amorphous InGaZnO4 of low density (5.53 g/cm³), O atom (neighbours Ga at 1.84 Å (which has 4 O), Ga at 1.88 Å (4 O), Zn at 1.99 Å (4 O); 2.56 Å from the defect) at an O vacancy holding one H (charge +1; as H on metal; the missing O was bonded to 1 In, 1 Ga and 1 Zn; nearest metals Zn at 1.9 Å, In at 2.1 Å, Ga at 2.7 Å, Zn at 3.4 Å and Zn at 3.4 Å) by r2SCAN ΔSCF (remark: not checked against measurements; a learned potential made the glass; includes a lasting rearrangement of the glass; without the cell's charged background, about 0.2 eV higher per unit of positive charge) → ΔEB(O 1s) with respect to the pristine-film O average 1.11 eV